DFT results

GGA-PBEsol gives GeSi3 (R3m) (+1.5% biaxial strain in the (0001) plane) an energy relative to the unstrained cell of 5.756 meV/atom and a mean in-plane stress, positive in tension of 2.849 GPa. PET-OMAD-S (machine-learned potential) gives SnC3 (P-4m2) a shear modulus (Hill average) of 119.4 GPa, a Young's modulus (Hill average) of 298.9 GPa, an elastic constant C11 of 346.3 GPa, an elastic constant C12 of 70.07 GPa, an elastic constant C13 of 145.7 GPa and an elastic constant C33 of 421.3 GPa. LDA gives SnPd2Ge (Pmn21, no. 31) (-1% uniaxial strain along [100]) a volume of 16.9 Å³ per atom. GGA-PBE gives SnInCu6 (Pmm2, no. 25) a lattice constant a of 2.976 Å, a lattice constant b of 8.192 Å, a density of 8.193 g/cm³ and a mean distance to the nearest neighbour of 2.589 Å. PET-MAD-S 1.6 (machine-learned potential) gives AlYIn2N4 (P3m1, no. 156) an elastic constant C44 of 33.91 GPa. rev-vdW-DF2 predicts that W4SeTe7 (Pm, no. 6) (remark: doubtful) has a hole mass (harmonic mean over directions) of 1.453 m_e. GGA-PBEsol predicts that Nb2TaN3 (Cm, no. 8) (+0.75% uniaxial strain along [010]) has a lattice constant a of 7.639 Å, a lattice constant b of 2.952 Å, a lattice constant c of 5.816 Å, a density of 10.59 g/cm³, a mean distance to the nearest neighbour of 2.210 Å and a shortest distance from Ta to its first shell of neighbours of 2.201 Å. PET-OMAD-S (machine-learned potential) predicts that Al2Sc3N5 (C2/m, no. 12) has a shear modulus (Hill average) of 156.9 GPa, a Young's modulus (Hill average) of 378.1 GPa, a Poisson's ratio (Hill average) of 0.204, a longitudinal speed of sound in a polycrystal of 9.953 km/s, a transverse speed of sound in a polycrystal of 6.066 km/s and an elastic Debye temperature of 923.5 K.